Calculated properties

Compound	Space group	System	Theory	Remark	Calculated smallest direct gap [eV]
CdHg₂SeTe₂	#36	-	r2SCAN+D4	doubtful: the gap is so narrow that the bands may be crossed or inverted	0.038
ordered Cd₀.₈Hg₀.₂S₀.₈Se₀.₂	#160	-	HSE06	-	1.337
CuAsO₂	#2	-	LDA+U	-	1.675
CuBSSe	#9	(010) surface plane, film 14.4 angstroms in thickness	BEEF-vdW	-	1.459
CsBC2F8	P21/m	(010) surface, 7.5 Å film	HSE06	-	7.748
Ge₃Se₂Te	#11	(010) surface plane, film 6.1 angstroms in thickness	HISS	-	1.094
InSbSe	Cm	sheet, 1 layer	HSE06+D3	-	2.317
ordered Sn₀.₂₅Si₀.₂₅Ge₀.₅	#44	(110) surface plane, film thickness: 11.8 Å, termination: H	HSEsol	-	1.707
FrAuI₂Cl	#139	(100) surface plane, film 8.1 angstroms in thickness	HISS	-	2.338
RbHS	P21/m	-	HSE06	-	4.193
Mg₂Pb₃S₃Se₂	#160	(11-20) surface plane, film 6.0 angstroms in thickness	HSE06	-	0.927
Be₂Zn₃SSe₄	#8	(010) surface plane, film 7.6 angstroms in thickness	WC	-	2.568